Calculations on the gas-phase reaction TaF → Ta + F with ωB97M-V//PBE0-D3(BJ) (remark: spin-orbit coupling is treated only roughly) yield a bond-breaking enthalpy at 298 K of 553.9 kJ/mol, a ΔG_r at 298 K and 1 bar of 523 kJ/mol, a ΔG_r at 500 K and 1 bar of 501 kJ/mol and a ΔG_r at 700 K and 1 bar of 479 kJ/mol. With optB88-vdW//rev-vdW-DF2, we obtain for CH2CHCCH adsorbed on Ru(10-11) (remark: the same calculation in rev-vdW-DF2 missed its lab check on binding energies) a harmonic Gibbs free energy of adsorption at 10 Pa and 200 °C of -2.57 eV, a harmonic Gibbs free energy of adsorption at 10 Pa and 300 °C of -2.27 eV and a harmonic Gibbs free energy of adsorption at 10 Pa and 400 °C of -1.97 eV. Calculations on randomly placed Cu atoms on Al sites in IrAl in Pm-3m (6.1 per 100 lattice sites, or 12% of the Al sites) with DFT (PBEsol) yield a density of 14.0 g/cm3 and a relative volume difference from the pristine crystal with the same number of sites (uncertain by 0.5 percentage points or more) of -0.7 %. With rev-vdW-DF2//r2SCAN+rVV10, we obtain for the reaction Ru(C6H6)(chd) → Ru(C6H6)* + chd (Ru(C6H6)(chd) = (benzene)(1,3-cyclohexadiene)ruthenium) at a full inhibitor layer of (dimethylamino)trimethylsilane (bound by SiMe3(NMe2) + H* → SiC3H9* + C2H7N; 2.8 per nm²) on amorphous SiO2 with 4.1 OH per nm² (1.45 nm² cell) (remark: not checked against measurements; a spectator ligand has slipped on or left its metal; one patch of a glass that a learned potential made; the slab has a lower form) a reaction energy to the fully separated products, referenced to the separated reactants of 3.49 eV. Calculations on an extra Ru atom in hydrogenated amorphous silicon, with 10% H (charge -1, Fermi level at mid-gap, mean over cells' lowest sites) with DD-PBE0 on r2SCAN geometries (remark: not checked against measurements; a learned potential made the glass; an electronic state is unsure; the glass settled further in some cells) yield an insertion energy relative to an isolated Ru atom of -6.92 eV. With r2SCAN meta-GGA, we obtain for an O atom (bonded to 1 In, 1 Ga and 2 Zn; 3.45 Å from the defect) at interstitial H (charge -1; as a hydroxyl; nearest metals Zn at 2.4 Å, Zn at 2.4 Å, Zn at 2.6 Å, In at 2.6 Å and In at 2.7 Å) in amorphous In-Ga-Zn-O (In:Ga:Zn = 3:1:2) (remark: not checked against measurements; a learned potential made the glass; it may ionize in a larger cell; metals trap two of the electrons, and in HSE06 such forms are almost never as stable as charge +1; without the cell's charged background, about 0.2 eV higher per unit of positive charge; with the core hole its sign may differ) a ΔE_B(O 1s, initial state) with respect to the pristine-film O average of 0.45 eV and a ΔE_B(O 1s, initial state) with respect to the same site in the defect-free cell of 0.08 eV. Calculations on a Ga atom (bonded to 4 O at 1.81 to 1.93 Å) in amorphous InGaZnO4 of low density (5.53 g/cm³) (defect-free, quenched sample 3) with r2SCAN with semicore states (remark: such values missed their lab check; a learned potential made the glass) yield a ⁷¹Ga quadrupole coupling constant (C_Q) of -26.5 MHz. With DFT (PBEsol), we obtain for wurtzite AlN with Ca on 8.33% of the cation sites and Ti on 8.33% of the cation sites ((0001) film at -1% biaxial strain, one quasi-random Al40Ca4Ti4N48 cell) (remark: the same calculation in r2SCAN+rVV10 missed its lab check) an ion-clamped dielectric constant perpendicular to c of 5.13 and an electronic contribution-only relative permittivity ε_∞,33, 3 ∥ c of 5.47. With PBE0-D3(BJ)//ωB97X-D3(BJ), we obtain for the gas-phase dissociation HfCl2(OMe) → HfCl(OMe) + Cl (remark: not checked against measurements; the spin-orbit correction may lower a closed shell slightly too much) a bond dissociation energy D_0 of 5.28 eV. Calculations on initially clean NiAl(110) after adsorption of 4.3 S atoms per nm² (0.92 nm² cell) with r2SCAN+rVV10 (remark: this method missed its lab check on level shifts) yield a work function of 5.12 eV and a Φ(modified) − Φ(unmodified) of 0.25 eV. With RPBE + transition-state theory with r2SCAN vibrations, we obtain for the Si adatom on the Hf/Si-terminated C49-HfSi2(001) surface (ideal cut) (remark: the same calculation in r2SCAN missed its lab check on pure metals' adatoms; a lower path may exist; this ideal face wouldn't be stable in equilibrium) a log10[D_d (cm²/s)] across [100] at T = 300 °C of -14.4. With PBE0-D3(BJ), we obtain for the gas-phase reaction WO(NEtMe)4 → WO(NEtMe)3 + NEtMe (remark: not checked against measurements) a bond-breaking enthalpy at 298 K of 225.5 kJ/mol and a ΔS_rxn at 298 K and 1 bar of 249 J/(mol K). Calculations on SOCl2 adsorbed on amorphous HfO2 with 6.7 OH per nm² (coverage 0.84 per nm², intact) with RPBE-D3//r2SCAN+rVV10 (remark: not checked against measurements; one small patch, and a learned potential made the glass; at best metastable, as a reacted form is lower in r2SCAN+rVV10) yield an adsorption energy, defined as E(adsorbate/surface) − E(surface) − E(free adsorbate) of -0.57 eV. With r2SCAN+rVV10, we obtain for a 6-atom Mo cluster on bare α-Al2O3(0001) (lowest heaped or upright form) a min. d(Mo–Mo), intracluster of 2.36 Å, a nearest-neighbor distance to a surface O atom of 2.15 Å, a net atomic charge summed over the cluster, Bader method of 0.64 e, a Hirshfeld-partitioned net spin moment on the supported cluster of 1.8 μB and an adhesion energy of the cluster to the support, without cluster relaxation energy (positive = attractive) of 7.41 eV. With rev-vdW-DF2, we obtain for RhOCp adsorbed on Rh(111) a shortest adsorbate-surface Rh-Rh bond length of 2.56 Å, a minimum adsorbate–surface O–Rh distance of 2.00 Å, a longest intra-adsorbate Rh-C bond length of 2.25 Å, a r_max(C–C), adsorbate-internal bonds of 1.44 Å and an intra-adsorbate Rh–O bond length of 2.02 Å. With DFT-LDA, we obtain for a (110)-oriented SrTiO3/BaZrO3 perovskite superlattice (1 and 1 cation planes in turn, stress-free, space group Fmm2, pseudocubic axes a ≤ b) (remark: the same calculation in PBEsol on the r2SCAN+rVV10 structure missed its lab check) an ε_∞ along a of 5.34, an optical dielectric constant along the b axis of 5.34 and an electronic (ion-clamped) permittivity along c of 4.97. Calculations on the gas-phase ion-pair formation e⁻ + nPrSH → CH2CH2SH⁺ (rearranged) + CH3⁻ + e⁻ (parent molecule: 1-propanethiol) with CCSD(T)//ωB97X-D3(BJ) (remark: not checked against measurements) yield a thermodynamic threshold (T = 0 K) of 10.40 eV. With r2SCAN meta-GGA, we obtain for monoclinic (P21/c) ZrO2 with Y on 6.25% of the cation sites, Si on 3.12% of the cation sites and compensating vacancies on 1.56% of the O sites (stress-free, one quasi-random Zr29Y2SiO63 cell) (remark: not checked against measurements) a shortest edge length of the pseudo-cubic unit cell of 5.179 Å, a b_pc (a_pc ≤ b_pc ≤ c_pc) of 5.206 Å and a max(a_pc, b_pc, c_pc) of 5.372 Å. Calculations on InAs (F-43m) with Si on 3.7% of the As sites (6.6×10²⁰ cm⁻³) (periodic array of neutral dopants, at the undoped r2SCAN+rVV10 lattice, no spin-orbit coupling) with r2SCAN meta-GGA (remark: not checked against measurements) yield a carrier group velocity at the Fermi surface divided by that of the pristine host band, corrected for the array's zone folding of 1, an unfolded spectral weight at the Fermi level of 89 %, a Si band character at E_F of 5.9 % and a Fermi-surface band character from the original atom on the dopant site, before substitution of 2.7 %. Calculations on the gas-phase dissociative ionization e⁻ + GaF3(NHMe2) → GaF2(NHMe2) + F⁺ + 2 e⁻ with PBE0-D3(BJ)//ωB97X-D3(BJ) (remark: not checked against measurements) yield a thermodynamic threshold (T = 0 K) of 22.95 eV. With B3LYP-D4/C-PCM, we obtain for the first intermediate of Si-N bond cleavage by NH2O⁻ in the silicon nitride cluster model Si(NH2)3-NHSiH3 in aqueous solution (3 further explicit waters, etchant at 1 mol/L, associative path; at this point: adduct) a silicon–nitrogen separation along the bond to the leaving group of 1.778 Å, a length of the new Si-O bond of 1.830 Å and an entering group–reaction centre–leaving group bond angle of 82 deg. Calculations on gaseous Ni(OH) (name: hydroxonickel) with ωB97M-V//ωB97X-D3(BJ) yield a 2S+1 (ground state) of 2. Calculations on a substitutional Cl impurity at the N site in BN in F-43m (charge +2, no free-carrier scattering, 1e20 defects/cm³) with PBEsol (partly with r2SCAN force constants) + T-matrix and Boltzmann transport (remark: the same calculation in r2SCAN missed its lab check on dopants that give free carriers; the defect's scattering is probably a little low; from a small supercell, whose images affect the defect strongly) yield a phonon thermal conductivity at room temperature with mean free paths limited to 20 nm by boundary scattering of 56.8 W/m·K, a phonon thermal conductivity at room temperature with mean free paths limited to 100 nm by boundary scattering of 139 W/m·K and a phonon thermal conductivity at room temperature with mean free paths limited to 1000 nm by boundary scattering of 270 W/m·K. With r2SCAN+rVV10, we obtain for polar orthorhombic (Pca21) ZrO2 with Ba on 3.12% of the cation sites and Ta on 6.25% of the cation sites (stress-free, one quasi-random Zr29Ta2BaO64 cell) a density of 6.322 g/cm3 and an effective infrared-active mode frequency of 294 cm-1.